Calculations on a neutral Sb atom on Si's site in Cl-passivated Si(110) (1.25 nm² cell) with HSE06-D3(BJ)//r2SCAN+rVV10 (remark: r2SCAN+rVV10 missed its lab check; includes the strain of a crowded layer; its electronic state is in doubt) yield an energy change on moving the atom from the sixth layer to the top layer of 0.17 eV, an energy change on moving the atom from the sixth layer to the second layer of 0.20 eV, a subsurface segregation energy from layer 6 to layer 3, negative if favored of 0.09 eV, a fourth-layer segregation energy, referenced to the sixth layer, negative if favourable of 0.02 eV and a segregation energy from the sixth atomic layer to the top atomic layer, with that site's Cl gone to the gas as ½ Cl2 (negative if favourable) of 0.26 eV.
With rev-vdW-DF2//r2SCAN+rVV10, we obtain for a neutral P atom on As's site in clean GaAs(110) surface (1.35 nm² cell) (remark: r2SCAN+rVV10 missed its lab check) an energy change on moving the atom from the sixth layer to the top layer of 0.24 eV, an energy change on moving the atom from the sixth layer to the second layer of 0.01 eV, a subsurface segregation energy from layer 6 to layer 3, negative if favored of 0.03 eV and a fourth-layer segregation energy, referenced to the sixth layer, negative if favourable of 0.00 eV.
With r2SCAN+rVV10, we obtain for a neutral Al atom on Ga's site in clean GaAs(110) surface (1.35 nm² cell) (remark: this method missed its lab check) an energy change on moving the atom from the sixth layer to the top layer of 0.20 eV, an energy change on moving the atom from the sixth layer to the second layer of -0.03 eV, a subsurface segregation energy from layer 6 to layer 3, negative if favored of 0.01 eV and a fourth-layer segregation energy, referenced to the sixth layer, negative if favourable of 0.00 eV.
Calculations on a neutral C atom on Si's site in Cl-covered Si(110) (1.25 nm² cell) with r2SCAN+rVV10 (remark: this method missed its lab check; includes the strain of a crowded layer) yield an energy change on moving the atom from the sixth layer to the top layer of -0.14 eV, an energy change on moving the atom from the sixth layer to the second layer of -0.74 eV, a subsurface segregation energy from layer 6 to layer 3, negative if favored of -0.22 eV and a fourth-layer segregation energy, referenced to the sixth layer, negative if favourable of -0.09 eV.
Calculations on a neutral Sb atom on Ge's site in H-passivated Ge(110) (1.36 nm² cell) with RPBE//r2SCAN+rVV10 (remark: r2SCAN+rVV10 missed its lab check) yield an energy change on moving the atom from the sixth layer to the top layer of 0.05 eV, an energy change on moving the atom from the sixth layer to the second layer of 0.07 eV, a subsurface segregation energy from layer 6 to layer 3, negative if favored of 0.03 eV, a fourth-layer segregation energy, referenced to the sixth layer, negative if favourable of 0.00 eV and a segregation energy from the sixth atomic layer to the top atomic layer, with that site's H gone to the gas as ½ H2 (negative if favourable) of -1.27 eV.
With RPBE//r2SCAN+rVV10, we obtain for a neutral Al atom on In's site in clean mixed-dimer InP(001)-(2×4) surface (2.77 nm² cell) (remark: r2SCAN+rVV10 missed its lab check) an energy change on moving the atom from the sixth layer to the top layer of 0.99 eV, a segregation energy from the sixth atomic layer to the second atomic layer (a fourfold site next to one cation) (negative if favourable) of 0.29 eV, a segregation energy from the sixth atomic layer to the second atomic layer (a fourfold site next to two cations) (negative if favourable) of 0.64 eV, a segregation energy from the sixth atomic layer to the second atomic layer (a threefold site next to one cation) (negative if favourable) of 0.66 eV and a fourth-layer segregation energy, referenced to the sixth layer, negative if favourable of -0.05 eV.
Calculations on a neutral Si atom on In's site in clean InN(10-10) surface (1.61 nm² cell) with RPBE//r2SCAN+rVV10 (remark: r2SCAN+rVV10 missed its lab check) yield an energy change on moving the atom from the sixth layer to the top layer of -0.14 eV, an energy change on moving the atom from the sixth layer to the second layer of -0.87 eV, a subsurface segregation energy from layer 6 to layer 3, negative if favored of -0.06 eV and a fourth-layer segregation energy, referenced to the sixth layer, negative if favourable of -0.15 eV.
With rev-vdW-DF2//r2SCAN+rVV10, we obtain for a neutral Al atom on Ga's site in clean GaN(10-10) surface (1.32 nm² cell) (remark: r2SCAN+rVV10 missed its lab check) an energy change on moving the atom from the sixth layer to the top layer of 0.38 eV, an energy change on moving the atom from the sixth layer to the second layer of -0.08 eV, a subsurface segregation energy from layer 6 to layer 3, negative if favored of 0.05 eV and a fourth-layer segregation energy, referenced to the sixth layer, negative if favourable of 0.01 eV.
Calculations on a neutral O atom on N's site in clean GaN(10-10) surface (1.32 nm² cell) with RPBE//r2SCAN+rVV10 (remark: r2SCAN+rVV10 missed its lab check; the reference has a trapped carrier, so it depends on that one's depth) yield an energy change on moving the atom from the sixth layer to the top layer of -1.62 eV, an energy change on moving the atom from the sixth layer to the second layer of -0.42 eV and a fourth-layer segregation energy, referenced to the sixth layer, negative if favourable of -0.16 eV.
With r2SCAN+rVV10, we obtain for a neutral C atom on Ge's site in H-passivated Ge(110) (1.36 nm² cell) (remark: this method missed its lab check) an energy change on moving the atom from the sixth layer to the top layer of -1.57 eV, an energy change on moving the atom from the sixth layer to the second layer of -0.42 eV, a subsurface segregation energy from layer 6 to layer 3, negative if favored of -0.09 eV and a fourth-layer segregation energy, referenced to the sixth layer, negative if favourable of -0.04 eV.
Calculations on a neutral Ge atom on Ga's site in clean GaN(10-10) surface (1.32 nm² cell) with r2SCAN+rVV10 (remark: this method missed its lab check; the reference has a trapped carrier, so it depends on that one's depth) yield an energy change on moving the atom from the sixth layer to the top layer of -1.09 eV, an energy change on moving the atom from the sixth layer to the second layer of -0.97 eV, a subsurface segregation energy from layer 6 to layer 3, negative if favored of -0.22 eV and a fourth-layer segregation energy, referenced to the sixth layer, negative if favourable of -0.32 eV.
With HSE06-D3(BJ)//r2SCAN+rVV10, we obtain for a neutral As atom on Ge's site in H-passivated Ge(110) (1.36 nm² cell) (remark: r2SCAN+rVV10 missed its lab check) an energy change on moving the atom from the sixth layer to the top layer of 0.21 eV, an energy change on moving the atom from the sixth layer to the second layer of 0.08 eV, a subsurface segregation energy from layer 6 to layer 3, negative if favored of 0.03 eV, a fourth-layer segregation energy, referenced to the sixth layer, negative if favourable of 0.00 eV and a segregation energy from the sixth atomic layer to the top atomic layer, with that site's H gone to the gas as ½ H2 (negative if favourable) of -1.28 eV.
Calculations on a neutral C atom on N's site in pristine GaN(10-10) surface with −3.0% strain applied in the surface plane (1.24 nm² cell) with RPBE//r2SCAN+rVV10 (remark: r2SCAN+rVV10 missed its lab check) yield an energy change on moving the atom from the sixth layer to the top layer of -0.29 eV, an energy change on moving the atom from the sixth layer to the second layer of -0.43 eV, a subsurface segregation energy from layer 6 to layer 3, negative if favored of 0.02 eV and a fourth-layer segregation energy, referenced to the sixth layer, negative if favourable of -0.08 eV.
With ωB97M-V//r2SCAN+rVV10, we obtain for a neutral In atom on Ga's site in clean GaAs(110) surface (1.35 nm² cell) (remark: r2SCAN+rVV10 missed its lab check) an energy change on moving the atom from the sixth layer to the top layer of -0.16 eV, an energy change on moving the atom from the sixth layer to the second layer of -0.10 eV, a subsurface segregation energy from layer 6 to layer 3, negative if favored of -0.02 eV and a fourth-layer segregation energy, referenced to the sixth layer, negative if favourable of 0.00 eV.
Calculations on a neutral Be atom on In's site in clean mixed-dimer InP(001)-(2×4) surface (2.77 nm² cell) with RPBE//r2SCAN+rVV10 (remark: r2SCAN+rVV10 missed its lab check) yield an energy change on moving the atom from the sixth layer to the top layer of 0.67 eV, a segregation energy from the sixth atomic layer to the second atomic layer (a fourfold site next to two cations) (negative if favourable) of 0.08 eV, a segregation energy from the sixth atomic layer to the second atomic layer (a threefold site next to one cation) (negative if favourable) of -0.05 eV and a fourth-layer segregation energy, referenced to the sixth layer, negative if favourable of -0.15 eV.
Calculations on a neutral P atom on Ge's site in Cl-passivated Ge(110) (1.36 nm² cell) with r2SCAN+rVV10 (remark: this method missed its lab check; includes the strain of a crowded layer) yield an energy change on moving the atom from the sixth layer to the top layer of -0.37 eV, an energy change on moving the atom from the sixth layer to the second layer of -0.30 eV, a subsurface segregation energy from layer 6 to layer 3, negative if favored of -0.16 eV, a fourth-layer segregation energy, referenced to the sixth layer, negative if favourable of -0.02 eV and a segregation energy from the sixth atomic layer to the top atomic layer, with that site's Cl gone to the gas as ½ Cl2 (negative if favourable) of -0.18 eV.